DFT results

* intermetallic RuOsIrBe [P4mm, No. 99]: r2SCAN total magnetic moment per atom 0.00 μB/atom
* thallium fluorosilicate (Tl2SiF6) [Fm-3m, No. 225]: r2SCAN total magnetic moment per atom 0.00 μB/atom
* Na7TaAs4 (sodium tantalum arsenide) [P-43m, No. 215]: r2SCAN+rVV10 total magnetic moment per atom 0.00 μB/atom
* CLuNZr [R3m, No. 160]: r2SCAN total magnetic moment per atom 0.00 μB/atom
* intermetallic PtPbBi [F-43m, No. 216]: r2SCAN+rVV10 total magnetic moment per atom 0.00 μB/atom
* LiCa4Rh3H12 (lithium calcium rhodium hydride) [Im-3m, No. 229]: r2SCAN total magnetic moment per atom 0.00 μB/atom
* Li2Zr5S8 (lithium zirconium sulfide) [C2/m, No. 12]: r2SCAN total magnetic moment per atom 0.00 μB/atom
* CNO3Ta [P21, No. 4]: r2SCAN total magnetic moment per atom 0.00 μB/atom
* Cs4Te [Pm-3m]: r2SCAN+rVV10 total magnetic moment per atom 0.00 μB/atom
* CrGeNaS4 [Pm, No. 6]: r2SCAN total magnetic moment per atom 0.00 μB/atom
* intermetallic AcAu5In [I-4m2, No. 119]: r2SCAN total magnetic moment per atom 0.00 μB/atom
* F2H5InN2 [Cm, No. 8]: HSE06+D3 total magnetic moment per atom 0.00 μB/atom
* RbLiWO4 (rubidium lithium tungsten oxide) [Pc, No. 7]: r2SCAN total magnetic moment per atom 0.00 μB/atom
* ScRhH (scandium rhodium hydride) [Pmma, No. 51]: r2SCAN total magnetic moment per atom 0.00 μB/atom
* Cs2Ca2Zn2Te7 (cesium calcium zinc telluride) [C2/m, No. 12]: r2SCAN+rVV10 total magnetic moment per atom 0.00 μB/atom
* rock-salt ytterbium monoarsenide: r2SCAN+rVV10 total magnetic moment per atom 0.00 μB/atom
* alpha-P4S4 [C2/c]: r2SCAN+rVV10 total magnetic moment per atom 0.00 μB/atom
* potassium peroxodicarbonate (KCO3) [C2/c, No. 15]: PBEsol total magnetic moment per atom 0.00 μB/atom
* Tl2Sn2Te3 (thallium tin telluride) [R-3m, No. 166]: vdW-DF-cx total magnetic moment per atom 0.00 μB/atom
* AcTaO4 (actinium tantalum oxide) [P21/c, No. 14]: r2SCAN total magnetic moment per atom 0.00 μB/atom
* intermetallic Zr2TcAg [P4/mmm, No. 123]: PBE total magnetic moment per atom 0.00 μB/atom
* SrMgGe2O6 [C2/m]: HSE06 total magnetic moment per atom 0.00 μB/atom
* NaAuSe [Cmcm]: r2SCAN+rVV10 total magnetic moment per atom 0.00 μB/atom
* ditechnetium heptoxide (Tc2O7) [Pbca, No. 61]: r2SCAN+rVV10 total magnetic moment per atom 0.00 μB/atom
* Cu3S2Se [Cmcm, No. 63]: r2SCAN+rVV10 total magnetic moment per atom 0.00 μB/atom
* Cs2SrCdBr6 (cesium strontium cadmium bromide) [P21/c, No. 14]: r2SCAN+rVV10 total magnetic moment per atom 0.00 μB/atom
* intermetallic MgPdAg2 [P4/mmm, No. 123]: PBEsol total magnetic moment per atom 0.00 μB/atom
* InSnSeCl [P4/nmm]: vdW-DF3-opt2 total magnetic moment per atom 0.00 μB/atom
* Ta2VSi [I-42m]: r2SCAN total magnetic moment per atom 0.00 μB/atom
* AsNaTe2 [Pc, No. 7]: r2SCAN+rVV10 total magnetic moment per atom 0.00 μB/atom
* intermetallic CaSn [Cmcm, No. 63]: r2SCAN+rVV10 total magnetic moment per atom 0.00 μB/atom
* Pt2ZnGa2Si (platinum zinc gallium silicide) [P-4m2, No. 115]: PBEsol total magnetic moment per atom 0.00 μB/atom